Computed values

With AM05, we obtain for orthorhombic PdIn (space group Pnma) a mean atomic volume of 18 A^3/atom. With r2SCAN, we obtain for tetragonal Zn4SeS2Te (space group I-4) (-1% biaxial strain parallel to (100)) a total energy per atom referenced to zero strain of 1.201 meV atom⁻¹ and a mean in-plane stress σ_∥ (positive = tensile) of -0.870 GPa. Calculations on orthorhombic Mg2Cd2HgSe5 (space group Imm2) with r2SCAN yield a computed band gap E_g of 1.4 eV. With PBEsol, we obtain for monoclinic AgZn4Al2 (space group C2/m) a wavenumber of the lowest-lying optical phonon at the Brillouin zone centre (negative if imaginary) of -38.81 cm-1. With PBEsol, we obtain for orthorhombic Zn6SeSTe4 (space group I222) a wavenumber of the lowest-lying optical phonon at the Brillouin zone centre (negative if imaginary) of 43.63 cm-1. Calculations on orthorhombic BaPdBi2 (space group Cmcm) with PBEsol (remark: without LO-TO splitting) yield a top zone-centre optical mode of 155 cm-1. Calculations on tetragonal BaScAs (space group P4/nmm) with HSE06 yield a mean atomic volume of 34 A^3/atom. Calculations on monoclinic CaMg3H4N4 (space group P2) with PBEsol yield a relative permittivity ε_r (electronic contribution, averaged over directions) of 4.179 and an orientationally averaged refractive index in the long-wavelength limit of 2.044.